Calculated properties

silylated a-SiO₂ (OSiMe3: 2.1 nm⁻², OH: 2.1 nm⁻²), etch step (*O)3Si(OSi(CH3)3) + HF(g) + NH3(g) → (*O)3SiF + NH3(g) + Si(CH3)3(OH)(g) (HF replacing OSi(CH3)3, with NH3 as the proton's relay), at the Si that starts bonded to O at 1.59, O at 1.61, O at 1.65 and O at 1.65 Å, whose 1.59 Å bond breaks, 1.45 nm² cell; rev-vdW-DF2//r2SCAN+rVV10 (remark: not checked against measurements; one patch of a glass that a learned potential made; one site of one small amorphous model); total adsorption energy of the two co-adsorbed reactants (negative for exothermic adsorption) -1.46 eV; E(separated products) − E(separated reactants) 0.06 eV; reaction energy from separated reactants to adsorbed products -0.65 eV; energy change on desorption of both gaseous product molecules 0.71 eV
indium gallium oxide (amorphous, 2 In per 1 Ga), O atom (bonded to 4 In; 3.74 Å from the defect) at interstitial H (charge -1; as a hydroxyl; nearest metals In at 2.5 Å, In at 2.6 Å, In at 2.7 Å, Ga at 2.8 Å and Ga at 3.1 Å); LAK on r2SCAN geometries (remark: such values missed their lab check; a learned potential made the glass; metals trap two of the electrons, and in HSE06 such forms are almost never as stable as charge +1; includes a lasting rearrangement of the glass); electric quadrupole coupling constant C_Q of the O-17 nucleus 1.60 MHz
amorphous Al₂O₃ film on amorphous InGaZn₄O₇, O atom (bonded to 2 Al at 1.75 to 1.84 Å and 2 Zn at 2.01 to 2.12 Å; 0.1 Å into the amorphous Al2O3 from the interface) in a stack; r2SCAN ΔSCF on HSE06 geometries (remark: atoms' shifts narrowly missed their lab check; one small model of the interface); O 1s CLS vs. mean BE inside a-Al₂O₃ -0.10 eV
Ta2NiSe7 in C2/m, r2SCAN structure, axes b < a < c; LAK (remark: without dispersion, so weakly bound layers or chains may lie too far apart; its Fermi surface is small, so slight doping could change this greatly); average carrier speed at the Fermi level 2.71 ×10⁵ m/s
Ge-substituted γ-InSe (R3m, 6.25% Ge on the In site, 1.1×10²¹ cm⁻³), bulk layered crystal, periodic array of neutral dopants, site beside 3 Se and 1 In (in its layer's upper half, along z), at the undoped r2SCAN+rVV10 lattice, site symmetry 3m, no spin-orbit coupling; TASK on r2SCAN+rVV10 geometries (remark: not checked against measurements; another form is close in energy, and other methods may prefer it; its carriers are neither clearly free nor bound); energy shift of the top of the valence band on doping, with the cores of the host atoms lined up -0.040 eV; Bloch character retained by the valence band edge 99 %; atom-projected weight of Ge at the valence band edge E_V 1.2 %; valence band edge spin splitting (minority minus majority) 0.019 eV
stepped Cu(100) surface with a single Nb adatom at a close-packed step; transition-state theory on r2SCAN+rVV10 (remark: this method missed its lab check on barriers; the adatom is metastable, as it's lower once it enters or rearranges the surface; functionals disagree on its spin); edge-diffusion jump rate per path along the base of the step at 25 °C 1.8e+07 s⁻¹; edge-diffusion jump rate per path along the base of the step at 100 °C 1.9e+08 s⁻¹; edge-diffusion jump rate per path along the base of the step at 250 °C 2.9e+09 s⁻¹; edge-diffusion jump rate per path along the base of the step at 400 °C 1.3e+10 s⁻¹
monoclinic zirconia in P2₁/c, monoclinic, Cl–H defect pair (Cl_O–Hᵢ), charge -1, spin 1/2, on the O site with 3 Zr at a mean 2.09 Å, about C1 symmetry; DFT-HSE06; sum of Cl atomic spin populations 0.02 electrons; sum of H atomic spin populations 0.01 electrons; sum of O atomic spin populations 0.26 electrons; sum of Zr atomic spin populations 0.71 electrons
4H-silicon carbide, Ti–vacancy defect pair (TiSi–VC), 4H polytype, charge -2, on the C site with 4 Si at 1.88 to 1.90 Å and the Si site with 4 C at 1.88 to 1.89 Å; DFT-r2SCAN (remark: such values missed their lab check; the frozen core may make Si's shifts 10 to 20% too large); ΔE_B(Si 2p) relative to the perfect crystal (initial state, mean of 3 atoms 2.1 Å from the defect centre) -1.25 eV; mean Si 2p BE shift vs. defect-free bulk in the initial-state approximation (2 atoms 3.3 Å from the defect centre, lower-valued of 2 groups at this distance) -0.87 eV; Si 2p BE(defective) − BE(pristine), initial state only, 2-atom mean for the higher-valued of 2 kinds of site at 3.3 Å from the defect centre -0.78 eV
OsAl in Pm3̄m, cubic, Pt diffusing by the vacancy mechanism, on Al's site, paired with a vacancy of Al; PBEsol on r2SCAN geometries (remark: not checked against measurements; a lower, disordered structure isn't counted; in the lowest pair an atom of Os has filled the Al vacancy and left its own site empty); solute–vacancy binding enthalpy at 0 K (positive when the pair is bound) 0.68 eV
hydroxylated monoclinic HfO₂ (1̄11) facet with 2.3 terminal OH and 2.3 μ-OH groups per nm², N atom (in C12H30N4W; bonded to C and W) of reacted W(NtBu)2(NMe2)2 (turned into C12H31N4OW (with OH from the slab, on Hf and O)), coverage 0.57 per nm²; r2SCAN ΔSCF on r2SCAN+rVV10 geometries (remark: not checked against measurements; other products may be lower); core-level N 1s binding-energy shift (relative to N bonded to C and W in gaseous W(NtBu)2(NMe2)2) 0.41 eV; initial-state part of the N 1s shift (relative to N bonded to C and W in gaseous W(NtBu)2(NMe2)2) 1.36 eV; final-state (screening) part of the N 1s shift (relative to N bonded to C and W in gaseous W(NtBu)2(NMe2)2) -0.95 eV
the reaction Ni(Me-amd)2(g) + 2 SiH2I2(g) → NiSi(s) + 2 CH3NC(CH3)NCH2(g) + SiI4(g) + 3 H2(g), Me-amd: N,N'-dimethylacetamidinate; rev-vdW-DF2 (remark: this method missed its lab check, putting depositions too far uphill); reaction energy without zero-point or thermal corrections 0.64 eV; reaction free energy at 200 °C with each gas at 1 bar -1.43 eV; reaction free energy at 300 °C with each gas at 1 bar -1.78 eV; reaction free energy at 400 °C with each gas at 1 bar -2.14 eV
the transition state of the gas-phase protolysis SiH2Cl2 + CH3CH2OH → SiHCl2OCH2CH3 + H2, singlet path; ωB97X-D3(BJ); H–H distance of the bond being formed 1.14 Å; Mayer bond order for the newly forming hydrogen–hydrogen bond 0.35
interstitial O near the interface of SiO₂ on the polar faces of Al₀.₂₅Ga₀.₇₅N, 0.5 Å into the amorphous SiO2 from interface 2, the N face, (000-1), of Al0.25Ga0.75N against SiO2, bonded to 1 Ga + 1 Si at charge +2, bonded to 1 Ga + 1 Si at charge -2; DFT-HSE06 (remark: one site in one model; shallow levels aren't counted; includes a wider rearrangement of the stack; the defect moves or rebonds away from this site; its depth differs with its charge); equilibrium trap charge state with the Fermi level at E_v of Al₀.₂₅Ga₀.₇₅N 2 e; charge state with the lowest formation energy for E_F at the CBM of Al₀.₂₅Ga₀.₇₅N -2 e
(112̄0)-cut slab of B4 (wurtzite, P63mc) GaN with 10 cationic layers and vacuum on both sides, with 3 H2O taken up on each face per 29 Å² cell; r2SCAN+rVV10 (remark: not checked against measurements; sensitive to the arrangement of H); magnitude of the vacuum-level offset between the two faces 0.00 eV; ionisation potential shift relative to the clean slab (measured from the bulk valence band maximum, averaged over the two faces) -0.39 eV
the reaction Ti(Cp)* + H* → Ti* + CpH* on Si/Ti-terminated C54-TiSi2(131) (axes a < b < c); harmonic transition-state theory on rev-vdW-DF2 (remark: this method missed its lab check on barriers; only an estimate, as no saddle converged); log10 of the forward rate constant in site⁻¹ s⁻¹ at 200 °C and unit coverages -14.1; log10 of the forward rate constant in site⁻¹ s⁻¹ at 300 °C and unit coverages -9.2; log10 of the forward rate constant in site⁻¹ s⁻¹ at 400 °C and unit coverages -5.9; log₁₀(k_−1/s⁻¹), reverse step, per site with θ = 1 for each reacting adsorbate, T = 300 °C 5.3
reaction of HF with Si(OH)₃–OSi(OH)₃ (model compound for SiO₂) that cleaves the Si–O linkage in aqueous solution, 2 further explicit waters, etchant at 1 mol/L, associative path; DLPNO-CCSD(T)/CBS//B3LYP-D4 plus ωB97M-V/SMD solvation (remark: this method missed its lab check); ΔG‡ at 25 °C (maximum rise in G from the reactants or any prior minimum) 69.3 kJ mol⁻¹; log10 of the per-bond transition state theory rate in s⁻¹ at 25 °C in 1 M etchant 0.6
second intermediate in the aqueous cleavage of the Si-Si bond of Si(SiH3)2(OH)-SiH3 (a cluster model of silicon) by NH3, 3 further explicit waters, etchant at 1 mol/L, associative path; at this point: with the bond broken and a new group on the center; ωB97M-V/SMD//B3LYP-D4; WBI(Si–Si_leaving) 0.03; intrinsic atomic orbital partial charge on the central silicon atom 0.95 e; charge of the departing Si atom in the intrinsic atomic orbital basis -0.22 e; bond order (Wiberg) of the new Si–N linkage 0.60
β-ZrF₄ (1̄11) facet, ligand transfer F* + GaCl3 → Cl* + GaFCl2, which hands Cl to a top Zr atom (originally bonded to 6 F), 1.80 nm² cell; ωB97M-V//r2SCAN+rVV10 (remark: not checked against measurements); initial-state adsorption energy E_ads (negative values indicate binding) -1.16 eV; E_rxn, isolated reactants to isolated products 0.66 eV; reaction energy from the separated reactants to the adsorbed products, before desorption -0.61 eV; desorption energy of the product molecule 1.27 eV
GaN (hexagonal, P63mc) with 6.25% Ti occupancy on the Ga site (2.7×10²¹ cm⁻³), periodic array of neutral dopants, at the undoped r2SCAN lattice, site symmetry m, no spin-orbit coupling; TASK on r2SCAN geometries (remark: not checked against measurements; another form is close in energy, and other methods may prefer it; dopant states pin the Fermi level, so the carrier count is an estimate); mag. moment/dopant 0.95 μB; Ti local moment 0.81 μB; magnetization on the sites adjacent to Ti -0.08 μB
the gas-phase abstraction Sc(Me-amd)3 + H → Sc(CH3NC(CH3)NCH2)(Me-amd)2 + H2, Me-amd: N,N'-dimethylacetamidinate; ωB97X-D3(BJ); ΔS_rxn at 298 K and 1 bar 20.9 J/(mol K); reaction zero-point energy change ΔE_ZPE -9.0 kJ mol⁻¹
zincblende gallium phosphide in F4̄3m, cubic, Mg–Si defect pair (MgGa–SiGa), charge 0, Cs symmetry, local vibrational mode: the 4th highest of 4 found about its light atoms, in a phonon gap; DFT-r2SCAN; squared amplitude of the normalized mass-weighted eigenvector on a P atom 2.24 Å from the defect Si 0.13; KE(defect Si)/KE(mode) 0.11; fractional contribution to the mode kinetic energy from a Mg atom in the neighbourhood of the defect 0.10; normalised kinetic energy distribution (KED) weight of the Ga atom contributing more to the mode out of 2 nearby 0.10; fraction of the mode's kinetic energy on a nearby Ga atom (smaller contribution of 2 such atoms) 0.10; squared amplitude of the normalized mass-weighted eigenvector on a P atom 2.28 Å from the defect Si 0.04
an N vacancy near the interface of HfO2 on GaN(0001), 1.5 Å into the GaN from interface 1, the Ga face, (0001), of GaN against HfO2, at a site bonded to 4 Ga; DFT-r2SCAN (remark: one site in one model; one charge is only metastable; not converged with the cell's size; the same calculation in HSE06 missed its lab check); ε(-1/-2) − E_VBM, GaN 3.15 eV; ε(-1/-3) − E_VBM, GaN 3.15 eV; ε(-2/-3) − E_VBM, GaN 3.15 eV
silicon in Fd3̄m, cubic, Tl_Si at the 90° Shockley partial, Burgers vector 1/6⟨112⟩, line along ⟨110⟩, glide plane (111), core structure: glide set, with the single-period reconstruction, one defect per 15.4 Å of line; DFT-r2SCAN (remark: this method missed its lab check); defect–dislocation interaction energy, attraction counted as positive, Fermi energy 0.08 eV above the valence band edge 0.74 eV; defect–dislocation interaction energy, attraction counted as positive, Fermi energy 0.59 eV above the valence band edge 0.75 eV
N vacancy near the interface of a Si₃N₄ layer on the polar faces of GaN, 0.8 Å into the GaN from interface 2, the N face, (000-1), of GaN against Si3N4, at a site bonded to 3 Ga + 1 Si; HISS (remark: one site in one model; not converged with the cell's size; the same calculation in HSE06 missed its lab check); U_eff = E(q+1) + E(q−1) − 2E(q) at q = 0 -0.96 eV; U_eff = E(q+1) + E(q−1) − 2E(q) at q = -1 1.43 eV; U_eff = E(q+1) + E(q−1) − 2E(q) at q = -2 0.15 eV